Calculated properties

With DFT (r2SCAN), we obtain for Zr2Pt2GaSb (space group I-42d) (+2.4% uniaxial strain along [110], other dimensions held) (remark: doubtful) a total (electronic + ionic) dielectric constant of 20.9. Calculations on BaMgO2 (space group P3121) with r2SCAN+D3(BJ)-ATM yield a total (electronic + ionic) dielectric constant of 11.9. Calculations on BeZnTe2 (space group Pmn21) (uniaxially strained by +2.4% along [001]) with DFT (r2SCAN) yield a total (electronic + ionic) dielectric constant of 9.5. Calculations on TlInCd2F4Cl2 (space group I4mm) with DFT (r2SCAN) yield a total (electronic + ionic) dielectric constant of 23.1. With DFT (r2SCAN), we obtain for B2Al3As5 (space group I-4m2) (remark: doubtful) a total (electronic + ionic) dielectric constant of 10.7. With DFT (r2SCAN), we obtain for KNaLiVS4 (space group I-4) a total (electronic + ionic) dielectric constant of 9.3. Calculations on InAl4Sb5 (space group I-4m2) with DFT-PBEsol (remark: doubtful) yield a total (electronic + ionic) dielectric constant of 14.3. With DFT-PBEsol, we obtain for LiAgAl2Se4 (space group I-42m) a total (electronic + ionic) dielectric constant of 8.4. In the lab, unstrained KNbO3 (perovskite, Amm2) shows a static permittivity of 700 (298 K). Calculations on orthorhombic potassium niobate (shear strain of +2.25% between the [001] and [100] directions) with r2SCAN+D3(BJ)-ATM yield a total (electronic + ionic) dielectric constant of 52.2. Calculations on Al2WO6 (space group P-31m) (-3.6% biaxial (0001) strain at constant perpendicular cell length) with DFT (r2SCAN) yield a total (electronic + ionic) dielectric constant of 18.0. With DFT-PBEsol, we obtain for ScAgSe2 (space group P3m1) a total (electronic + ionic) dielectric constant of 20.5. Calculations on SrCaNBr (space group P63mc) with DFT (r2SCAN) yield a total (electronic + ionic) dielectric constant of 13.1.